Calculated properties

Calculations on Nb4RhPt3 (P4/mmm) with GGA-PBEsol yield a density of states within about 0.4 eV of the Fermi level of 0.702 states/eV per atom. With r²SCAN, we obtain for Zn$_3$AuCaSr (Cm) a density of states within about 0.4 eV of the Fermi level of 0.549 states/eV per atom. Calculations on a neutral Y-on-Au antisite in Y4AuAg3 (P4/mmm) (32-atom cell) with mBEEF yield a density of states within about 0.4 eV of the Fermi level of 0.801 states/eV per atom. With GGA-PBEsol, we obtain for a Ga$_{Ge}$ center in Co$_2$LuGe$_2$ (I4/mmm) (on 1 of 10 sublattice sites) a density of states within about 0.4 eV of the Fermi level of 0.627 states/eV per atom. Calculations on La$_4$Ba$_2$As$_3$N$_2$ (I4/mmm) with TASK yield a density of states within about 0.4 eV of the Fermi level of 0.223 states/eV per atom. With r²SCAN, we obtain for Ni$_5$Fe$_2$Cr (I4/mmm) (remark: doubtful: it relaxed to a cell whose proportions differ from the given one's by over 8%) a density of states within about 0.4 eV of the Fermi level of 0.787 states/eV per atom, a spin polarisation near the Fermi level of -21.40 %, a shear modulus (Hill average) of 81.35 GPa, a Young's modulus (Hill average) of 211.6 GPa, an elastic constant C11 of 299.1 GPa and an elastic constant C12 of 58.37 GPa. With HSE06, we obtain for a K$_{Ba}$ center in IrCa$_3$Ba (R$\bar{3}$m) (on 1 of 7 sublattice sites) a density of states within about 0.4 eV of the Fermi level of 0.595 states/eV per atom. With r²SCAN, we obtain for Ni$_3$PtGe$_2$Si$_2$ (P4mm) a density of states within about 0.4 eV of the Fermi level of 0.293 states/eV per atom. Calculations on a neutral In vacancy in AuInSn (P63mc) (24-atom cell) with HSE06 yield a density of states within about 0.4 eV of the Fermi level of 0.359 states/eV per atom. Calculations on a Si$_{Al}$ center (next to 1 Ni and 7 Ru) in Al$_7$NiRu$_6$ (R$\bar{3}$) (on 1 of 14 sublattice sites) with optB88-vdW yield a density of states within about 0.4 eV of the Fermi level of 0.618 states/eV per atom. Calculations on MgV4AlC2 (P-6m2) with r²SCAN yield a density of states within about 0.4 eV of the Fermi level of 0.620 states/eV per atom. Calculations on Si substituting for C (site 1 of 2) in Hf8C3N4 (C2/m) (1 in 6) with r²SCAN yield a density of states within about 0.4 eV of the Fermi level of 0.245 states/eV per atom. With HSE06, we obtain for a neutral Y vacancy (next to 4 Zn) in Y4AgZn (P4/mmm) (24-atom cell) a density of states within about 0.4 eV of the Fermi level of 0.843 states/eV per atom. Calculations on a neutral Nb-on-V antisite (site 1 of 4) in ZrNb3V8 (P3m1) (36-atom cell) with r²SCAN yield a density of states within about 0.4 eV of the Fermi level of 1.128 states/eV per atom. Calculations on a neutral H$_{i}$ center in Ir$_4$LaB$_4$ (P4$_2$/n) (supercell of 36 atoms) with r²SCAN+SOC yield a density of states within about 0.4 eV of the Fermi level of 0.292 states/eV per atom. With SOGGA11, we obtain for TiZrSe$_4$ (P2/m) a density of states within about 0.4 eV of the Fermi level of 0.241 states/eV per atom. With HSE06, we obtain for a neutral V$_{La}$ center in ZnAuLa$_2$Si$_2$ (P$\bar{6}$m2) (supercell of 24 atoms) a density of states within about 0.4 eV of the Fermi level of 0.366 states/eV per atom. With GGA-PBEsol, we obtain for a Pd$_{Ru}$ center (14-fold site) in Al$_4$NiPtRu$_2$ (P4mm) (on 1 of 8 sublattice sites) (remark: doubtful) a density of states within about 0.4 eV of the Fermi level of 0.383 states/eV per atom. With SG4, we obtain for a Mo$_{Hf}$ center (site 4 of 4) in Ti$_3$Hf$_4$CN$_6$ (R3m) (doped with 8.33% molybdenum) a density of states within about 0.4 eV of the Fermi level of 0.348 states/eV per atom. Calculations on a neutral Ir$_{Ta}$ center in Ir$_5$Ta (Cmmm) (supercell of 36 atoms) with GGA-PBEsol yield a density of states within about 0.4 eV of the Fermi level of 0.774 states/eV per atom. With LDA, we obtain for a neutral V$_{La}$ center (next to 4 Cl and 2 In) in InLa$_4$Cl$_5$ (P$\bar{1}$) (supercell of 30 atoms) a density of states within about 0.4 eV of the Fermi level of 0.459 states/eV per atom. Calculations on a Zn$_{Pd}$ center (12-fold site) in InPd$_5$Sb (P4/mmm) (on 1 of 20 sublattice sites) with AM05 yield a density of states within about 0.4 eV of the Fermi level of 0.332 states/eV per atom. With r²SCAN, we obtain for a neutral Y vacancy in Y2ScGa9 (P4/mmm) (48-atom cell) a density of states within about 0.4 eV of the Fermi level of 0.368 states/eV per atom. Calculations on a Fe$_{Co}$ center (site 1 of 2) in Co$_8$TaTi$_3$ (P$\bar{4}$m2) (doped with 6.25% iron) with r²SCAN (remark: doubtful) yield a density of states within about 0.4 eV of the Fermi level of 1.123 states/eV per atom, a spin polarisation near the Fermi level of -27.78 %, a net spin moment of the cell of 15.95 μB and a largest spin moment on one atom of 2.273 μB.